DFT results

ordered In0.5Ga0.5P0.25As0.75 (Pmm2) was studied in PET-OMat-S (machine-learned potential), where its volume per atom equals 25.8 A^3/atom.
A 2D form of WSSe was studied in DFT (PBEsol) (remark: doubtful), where its conduction band minimum below the vacuum level equals 3.29 eV.
Ga2CO (P3m1) was studied in DFT (PBE) (remark: without LO-TO splitting), where its maximum zone-center phonon frequency (no LO-TO splitting) equals 632 cm^-1.
Within SevenNet-0 (machine-learned potential), Al5N2P2As (R3m) (remark: without LO-TO splitting) is found to have a maximum zone-center phonon frequency (no LO-TO splitting) of 692 cm^-1.
Within DFT (PBE), neutral Cd on the Te site (Cd_Te) (next to 1 Cd and 3 Zn) in ordered Cd0.5Zn0.5Te (R3m) (relative to the pure elements, supercell of 28 atoms) is found to have a defect formation enthalpy ΔH_f of 3.11 eV.
Within PW91, ordered In0.5Al0.25Ga0.25P (Cm) (remark: doubtful: it includes the strain energy of another functional's geometry) is found to have an excess enthalpy over a mechanical mixture of Cm InGaP2 and Cm InAlP2 of 0.790 meV per atom.
The (11-20) surface of PbSnSSe (R3m) (8.4 Å thick film) was studied in DFT (r2SCAN), where its calculated smallest valence-to-conduction band gap at the same k-point equals 1.250 eV.
The (001) surface of rocksalt rubidium chloride (13.1 Å thick film) was studied in r2SCAN+D3(BJ), where its ionization potential equals 6.34 eV.
A (001) film of MnO (about 11 Å thick, with Co for the outermost Mn) was studied in DFT (PBE), where its average nearest-neighbor distance ⟨d_NN⟩ equals 2.047 Å, its out-of-plane distance between the outermost atoms equals 8.425 Å and its shortest interatomic distance between a substituted site and the remainder of the film equals 2.175 Å.
Hf3Ti2SiC6 (P31m) was studied in DFT-LDA, where its formation energy equals -0.36 eV atom⁻¹.
Within DFT (PBE), ordered Sr0.25Ca0.75Si2 (C222) (remark: doubtful: it includes the strain energy of another functional's geometry) is found to have an excess enthalpy over a mechanical mixture of I41/amd SrSi2 and I41/amd CaSi2 of 4.137 meV per atom.
The (11-20) surface of YLuO3 (P3m1) (7.3 Å thick film) was studied in DFT (r2SCAN), where its ionization potential equals 4.56 eV.